Ru(0001), with a full layer of H in fcc hollows, surface Ru atom (bonded to 2 H and 9 Ru, and to O of the adsorbate; level with the adsorbate-free surface's top heavy atom) beside intact adsorbed SO2, coverage 0.99 per nm²
functional: r²SCAN+rVV10
remark: a bond of the surface opens
d(Ru–H): 1.96 angstrom
smallest bond length d(Ru–Ru): 2.61 angstrom
largest bond length d(Ru–Ru): 2.74 angstrom
interatomic distance of the Ru-O bond (substrate to adsorbate): 2.24 angstrom